Simulation summary

Q: What does r2SCAN+U shifted to the HSE06 gap give for Sr2FeAlO5 in Cmc21?
A: The refractive index at 589 nm (along a) is 1.99, the refractive index at 589 nm (along b) is 1.95 and the refractive index at 589 nm (along c) is 1.89.

Task: estimate the r2SCAN+U shifted to the HSE06 gap result for NaMnZr2F11 in C2/m.
Answer: refractive index at 589 nm (along c) 1.47, refractive index at 589 nm (along b) 1.49 and refractive index at 589 nm (perpendicular to the bc plane) 1.50

Task: estimate the r2SCAN+U shifted to the HSE06 gap result for Ca3Cu2Ni(PO4)4 in P2_1, No. 4.
Answer: refractive index at 589 nm (at 15° from a) 1.65, refractive index at 589 nm (along b) 1.71 and refractive index at 589 nm (at 20° from c) 1.73

Q: What does r2SCAN+rVV10 shifted to the HSE06 gap give for Pu2H2I3Br in P3m1, No. 156?
A: The refractive index at 589 nm (across c) is 2.25 and the refractive index at 589 nm (along c) is 2.19.

Task: estimate the r2SCAN+rVV10 shifted to the HSE06 gap result for RbNbH2Cl8 in P-1, No. 2.
Answer: refractive index at 589 nm (at 51° from b) 1.93, refractive index at 589 nm (at 34° from a) 1.95 and refractive index at 589 nm (at 32° from c) 1.99

Q: What does r2SCAN+rVV10 shifted to the HSE06 gap give for C7NBrF4 in Pna21?
A: The refractive index at 589 nm (along a) is 1.57, the refractive index at 589 nm (along b) is 2.07 and the refractive index at 589 nm (along c) is 1.91.

Q: What does r2SCAN+rVV10 shifted to the HSE06 gap give for the rubidium cadmium plutonium bromide RbCdPuBr6 in P-31c, No. 163?
A: The refractive index at 589 nm (across c) is 1.75 and the refractive index at 589 nm (along c) is 1.72.

Task: estimate the r2SCAN+rVV10 shifted to the HSE06 gap result for C14H10BrNO2 in Cc, No. 9.
Answer: refractive index at 589 nm (nearly perpendicular to the ab plane) 1.67, refractive index at 589 nm (along b) 1.86 and refractive index at 589 nm (at 3° from a) 1.97

Task: estimate the r2SCAN+U+rVV10 shifted to the HSE06 gap result for Mn2IBrCl2 in R3m, No. 160.
Answer: refractive index at 589 nm (across c) 2.04 and refractive index at 589 nm (along c) 1.97

Task: estimate the r2SCAN+rVV10 shifted to the HSE06 gap result for Cs2CuPS4 in Fddd, No. 70.
Answer: refractive index at 589 nm (along a) 2.18, refractive index at 589 nm (along b) 2.02 and refractive index at 589 nm (along c) 2.00

Task: estimate the r2SCAN shifted to the HSE06 gap result for Cs2PtF5 in P4/mmm.
Answer: refractive index at 589 nm (across c) 1.56 and refractive index at 589 nm (along c) 3.35

Task: estimate the r2SCAN shifted to the HSE06 gap result for the magnesium mercury platinum oxide MgHgPtO4 in Imma, No. 74.
Answer: refractive index at 589 nm (along a) 2.30, refractive index at 589 nm (along b) 2.60 and refractive index at 589 nm (along c) 2.42

Task: estimate the r2SCAN shifted to the HSE06 gap with spin–orbit coupling result for the barium scandium neptunium oxide BaScNpO6 in P-31c, No. 163.
Answer: refractive index at 589 nm (across c) 2.11 and refractive index at 589 nm (along c) 1.96

Q: What does r2SCAN shifted to the HSE06 gap give for potassium pentafluorobismuthate(III) in Pnma, No. 62?
A: The refractive index at 589 nm (along a) is 1.57, the refractive index at 589 nm (along b) is 1.58 and the refractive index at 589 nm (along c) is 1.59.

Q: What does r2SCAN shifted to the HSE06 gap give for the barium calcium yttrium oxide BaCa2Y6O12 in P-6, No. 174?
A: The refractive index at 589 nm (across c) is 1.95 and the refractive index at 589 nm (along c) is 1.97.

Task: estimate the r2SCAN+U+rVV10 shifted to the HSE06 gap result for Cs3NiCl5 in P-1.
Answer: refractive index at 589 nm (at 31° from c) 1.67, refractive index at 589 nm (along a) 1.67 and refractive index at 589 nm (at 46° from b) 1.70